With rev-vdW-DF2, we obtain for the (110) surface of Hf2Zn2Ga (Cmmm) (8.0 Å film) a vacuum work function of 4.03 eV. Calculations on S substituting for Se in a sheet of titanium selenide (TiSe2) (sublattice concentration 1/24) with DFT-PBEsol yield a vacuum work function of 5.36 eV. Calculations on the (110) surface of Ta3Ru2Al (P4/mmm) (6.3 Å film) with DFT-PBEsol yield a vacuum work function of 4.57 eV. Calculations on the (10-10) face of Mg-Pt-Ag compound Mg6PtAg2 (#164) (4.1 Å thick layer) with r2SCAN+SOC (remark: doubtful) yield a vacuum work function of 3.41 eV. Calculations on the (110) face of Mg-Ag-In compound MgAg2In (#225) (9.4 Å thick layer) with DFT-r2SCAN yield a vacuum work function of 4.24 eV. With DFT-PBEsol, we obtain for the (11-20) face of palladium cobalt nickel germanide (PdCo2NiGe2) (#156) (4.0 Å thick layer) a vacuum work function of 4.73 eV. With HSEsol, we obtain for the (001) face of Cr-Pd compound CrPd4 (#87) (5.8 Å thick layer) (remark: not the ground state) a vacuum work function of 4.84 eV. With HISS, we obtain for the (100) face of yttrium boride (YB) (#63) (5.3 Å thick layer) a vacuum work function of 3.73 eV. With vdW-DF-C09, we obtain for the (110) surface of WPtNi (I4mm) (7.7 Å film) a vacuum work function of 4.67 eV. Calculations on the (110) surface of NbW3Mo2 (P4/mmm) (8.9 Å film) with r2SCAN+SOC yield a vacuum work function of 4.69 eV. Calculations on the (100) face of Au-Ag-In compound AuAg2In (#139) (8.2 Å thick layer) with TM yield a vacuum work function of 4.41 eV. Calculations on the (100) face of PtCaSiGe2 (#107) (8.7 Å thick layer) with DFT-HSE06 yield a vacuum work function of 4.30 eV. Calculations on the (010) face of titanium hafnium niobium oxide (TiHf2NbO8) (#65) (10.2 Å thick layer) with DFT-PBEsol yield a vacuum work function of 3.87 eV. With DFT-PBEsol, we obtain for the (100) face of calcium copper arsenide (CaCu2As2) (#129) (6.2 Å thick layer) a vacuum work function of 4.35 eV. Calculations on the (101) face of Co-Ni compound Co2Ni (#141) (10.3 Å thick layer) with EV93 yield a vacuum work function of 3.97 eV. Calculations on a nanosheet of TiHfSe3Te (#6) (2-layer-thick film) with rVV10 (remark: doubtful) yield a vacuum work function of 5.18 eV. With HISS, we obtain for the (110) surface of CoCu3Al (I4mm) (7.5 Å film) a vacuum work function of 4.51 eV. Calculations on a (110)-oriented film of Lu-Cd compound LuCd (thickness ≈ 13 Å) with HISS+SOC yield a vacuum work function of 3.99 eV. With DFT-r2SCAN, we obtain for the (001) face of tantalum rhodium phosphide (TaRhP) (#62) (10.7 Å thick layer) a vacuum work function of 4.35 eV. Calculations on the (001) surface of Ba3CaMg (Cmcm) (9.3 Å film) with HISS yield a vacuum work function of 2.49 eV. With vdW-DF-cx, we obtain for the (11-20) face of Mo-Pd compound MoPd3 (#166) (6.9 Å thick layer) a vacuum work function of 4.43 eV. Calculations on the (100) face of D022 Al3V (#139) (7.5 Å thick layer) with DFT-PBEsol yield a vacuum work function of 4.52 eV. Calculations on the (10-11) face of hafnium nitride (Hf3N2) (#167) (4.6 Å thick layer) with DFT-PBEsol yield a vacuum work function of 3.20 eV. With HISS, we obtain for the (100) face of Ba-Pt-In compound BaPt4In6 (#121) (10.6 Å thick layer) a vacuum work function of 4.25 eV. With DFT-PBEsol, we obtain for the (100) face of tantalum phosphide (TaP) (#109) (5.0 Å thick layer) a vacuum work function of 4.75 eV. With DFT-HSE06, we obtain for a (001)-oriented film of Ti-Ni-Al compound TiNiAl2 (slab thickness of about 12 Å, indexed in the ordered cell, Al atoms nearest the surface replaced with Ag) a vacuum work function of 4.12 eV. With optPBE-vdW, we obtain for the (001) face of Rh-Pt-Pd compound RhPt8Pd2 (#12) (17.8 Å thick layer) a vacuum work function of 5.27 eV. With DFT-HSE06, we obtain for the (100) face of Sc-Ni-In-Sn compound Sc2NiIn2Sn4 (#65) (8.5 Å thick layer) a vacuum work function of 4.21 eV. With DFT-r2SCAN, we obtain for the (001) face of Mn-Fe compound Mn2Fe (#15) (9.8 Å thick layer) a vacuum work function of 5.00 eV. Calculations on the (110) face of Ti-Ag-Al compound TiAg2Al (#123) (6.3 Å thick layer) with DFT-HSE06 yield a vacuum work function of 4.13 eV. With DFT (LDA), we obtain for the (001) face of Sc3SiSe (#11) (15.1 Å thick layer) a vacuum work function of 3.41 eV. Calculations on the (001) surface of rock-salt ZrN (Fm-3m) (9.1 Å film) with DFT-PBEsol yield a vacuum work function of 2.22 eV. When ZrN (Fm-3m) is measured, the work function is 3.9 eV.